Crystal  Space group  Case  Functional  Remark  Result
hexagonal aluminum phosphide  P6₃/mmc  -  DFT-PBE  -  electronic density of states near the Fermi level (within about 0.2 eV) 0.143 states/eV per atom; E − EZB 280.9 meV/atom
monoclinic Cu₃Ni₃Sn₂  Pm  at 2.5 GPa  DFT-PBE  -  electronic density of states near the Fermi level (within about 0.2 eV) 0.480 states/eV per atom
rhombohedral C₄Mo₂TaV  R3m  -3% biaxial strain in the (10-10) plane  revPBE  -  electronic density of states near the Fermi level (within about 0.2 eV) 0.490 states/eV per atom
orthorhombic selenium  Pmma  -  r²SCAN+D4  -  electronic density of states near the Fermi level (within about 0.2 eV) 0.431 states/eV per atom; average Fermi velocity 10.64 10⁵ m/s
orthorhombic AuITe₂  Pmma  -1.6% uniaxial strain along [010]  PBE+D3  doubtful  electronic density of states near the Fermi level (within about 0.2 eV) 0.178 states/eV per atom
Ag  I4/mmm  -  RPBE  -  electronic density of states near the Fermi level (within about 0.2 eV) 0.276 states/eV per atom; average Fermi velocity 14.16 10⁵ m/s
cubic Ir₃Ta  Pm3̄m  on the lattice of FeIr3  WC  -  electronic density of states near the Fermi level (within about 0.2 eV) 0.331 states/eV per atom; average Fermi velocity 6.575 10⁵ m/s
hexagonal chromium nitride  P6̄m2  +3.38% shear strain between [1-100] and [11-20]  rev-vdW-DF2  -  electronic density of states near the Fermi level (within about 0.2 eV) 0.697 states/eV per atom; average Fermi velocity 3.303 10⁵ m/s; energy relative to the unstrained structure 7.322 meV/atom; τ_shear 8.691 GPa